Simulation summary

[HSE06 with spin-orbit coupling] trigonal indium sesquiselenide (space group P3̄m1): bandgap calculated using HSE06 with SOC = 0.60 eV, E_inv (HSE06, negative for inverted bands) = 1.13 eV